DFT results

Calculations on AlGaBaTe4 (P4/nbm) with r²SCAN+rVV10 yield a ΔHf of -0.99 eV per atom.
Calculations on Y6SbS4 (Cmcm) with r²SCAN+rVV10 yield an elongation of the equilibrium crystal shape of 1.08, a degree of flatness of the equilibrium particle shape of 1.04, a Wulff area fraction of the main facet family of 47 %, a weighted surface energy γ̄ (Wulff shape) of 1.03 J/m^2, a formation energy at a particle size of 5 nm of -1.747 eV per atom and a Wadell sphericity of the Wulff polyhedron of 0.90.
Calculations on a neutral Cr vacancy defect in Cr3KS5 (C2/m) with r²SCAN yield a net moment change per monovacancy (ΔM_vac) of 3.99 Bohr magnetons.
With r²SCAN, we obtain for tetragonal double perovskite GaSr2SbO6 a ΔHf of -2.47 eV per atom.